* L12 ScPt3 (Pm-3m): WC electronic DOS in a window of about ±0.2 eV centered on the Fermi energy 0.668 states/eV per atom, average Fermi velocity 3.950 10⁵ m/s